| crystal | space group | system | expt. | theory | remark | result |
|---|---|---|---|---|---|---|
| Ca2SnSe3 | P-3m1 | - | - | DSH | - | calculated smallest direct gap 2.090 eV |
| 2H-MoTe2 | P63/mmc | +2% biaxial strain in the (0001) plane | - | r2SCAN+rVV10 | - | energy relative to the unstrained cell 9.229 meV/atom; mean in-plane stress, positive in tension 2.897 GPa |
| BaMgB2O5 | C2 | ε_biax = -1% in the (100) plane | - | r2SCAN+D3(BJ) | - | energy relative to the unstrained cell 0.935 meV/atom; mean in-plane stress, positive in tension -1.176 GPa |
| CsKTe | R-3m | - | - | DFT (LDA) | - | mean electron effective mass 0.31 m_e |
| Mg2Zn3O5 | R3m | - | - | r2SCAN+D3(BJ) | doubtful: it includes the strain energy of another functional's geometry | formation energy -2.13 eV/atom |
| FrRb2TaO4 | I-42m | ε_biax = -2% in the (001) plane | - | DFT-r2SCAN | - | strain normal to the (001) plane 3.651 % |
| Mg3ZnO4 | P4/nmm | ε_biax = -1.5% in the (001) plane | - | vdW-DF-cx | - | energy relative to the unstrained cell 4.364 meV/atom; mean in-plane stress, positive in tension -5.273 GPa |
| ScAlO3 | R3c | - | ScAlO3 (GdFeO3-type perovskite, Pnma): bulk modulus = 218 GPa (isothermal, from high-pressure compression) | PET-OMAD-S (machine-learned potential) | - | bulk modulus 185 GPa |
| Si3C | C2/m | - | - | GFN1-xTB (tight binding) | - | lowest optical phonon at the zone centre (negative if imaginary) 53.65 cm⁻¹ |
| MgBeSe2 | P-4m2 | - | - | DFT-PBEsol | - | bulk modulus 61 GPa |
| CaMg2S3 | Immm | - | - | DFT-PBEsol | - | transverse speed of sound in a polycrystal 4.150 km/s; elastic Debye temperature 512.2 K |
| Al8P7As | R3m | - | - | DFT-PBEsol | - | formation energy -0.56 eV/atom |
| LaAlS2 | P21/m | - | - | DFT-PBEsol | - | bulk modulus 70 GPa |
| CaAu5 | P6/mmm | - | - | DFT-r2SCAN | - | formation energy -0.43 eV/atom |
| Ca4H5F3 | P-43m | - | - | DFT (LDA) | - | volume 12.4 Å³/atom |
| BaPbTe2 | R3m | - | - | DFT-HSE06 | - | calculated band gap 1.94 eV |
| Ca3MgO4 | Cmmm | +1.6% strain along the [001] axis, no transverse cell relaxation | - | DFT-PBEsol | - | energy relative to the unstrained cell 2.196 meV/atom; uniaxial stress, positive in tension 3.448 GPa |
| LiZrRuP | F-43m | - | - | DFT-r2SCAN | - | calculated band gap 1.43 eV |
| MoSnO4 | P213 | ε_biax = -1.5% in the (001) plane | - | DFT-HSE06 | - | calculated smallest direct gap 3.867 eV |
| AgInC4N4 | P-43m | - | - | DFT-PBEsol | - | calculated smallest direct gap 4.083 eV |
| NaAgF2 | P63/mmc | - | - | r2SCANh | - | onset of strong absorption (10 per μm) 5.601 eV; reflectance at 589 nm 5.211 %; refractive index at 589 nm 1.592; extinction coefficient at 589 nm 0.000; refractive index at 193 nm 1.842; extinction coefficient at 193 nm 0.420 |
| Co3IrGeSi3 | R3 | - | - | PET-OMat-S (machine-learned potential) | - | bulk modulus 201 GPa |
| Al4Pb | I4/m | - | - | SOGGA | - | formation energy 0.21 eV/atom |
| Ta2CSe2 | C2/m | - | - | BEEF-vdW | - | volume 18.6 Å³/atom |